surface reaction cyclo[CH2CH2CHCHCH](ads) → CpH(ads) + H(ads) on Ru(10-15) / r2SCAN+rVV10//rev-vdW-DF2 (remark: not checked against measurements) / reaction energy (each species adsorbed separately) -0.56 eV
Mo(CH2CHCH2)* + H* -> Mo* + CH3CHCH2* on molybdenum(110) / rev-vdW-DF2 (remark: this method puts whole depositions too far uphill) / reaction energy (each species adsorbed separately) 0.57 eV